r2SCAN+rVV10 gives free-standing Al₂O₃(010) (θ parent phase, C2/m, thickness of 10 cation layers) (Miller indices referred to a 11.8 × 2.9 × 5.6 Å cell, 3 H₂O adsorbed per 64 Å² surface cell on each side) (remark: not checked against measurements; sensitive to the arrangement of H) a vacuum-level difference ΔE_vac between the two sides (absolute value) of 0.00 eV and an ionisation energy minus that of the adsorbate-free film (taken from the bulk valence band edge, mean of both sides) of -1.10 eV.